{"compound": "a-InGaZnO4 (cooling rate 3 K/ps)", "system": "Ga atom (bonded to 4 O; 3.10 Å from the defect) at interstitial H (charge +1; as a hydroxyl; nearest metals Zn at 2.4 Å, In at 2.6 Å, In at 2.7 Å, Zn at 2.9 Å and Zn at 3.0 Å)", "method": "DFT (r2SCAN)", "remark": "such values missed their lab check; a learned potential made the glass", "⁷¹Ga quadrupole coupling C_Q (eQV_zz/h) [MHz]": 12.9, "electric field gradient asymmetry parameter": 0.87}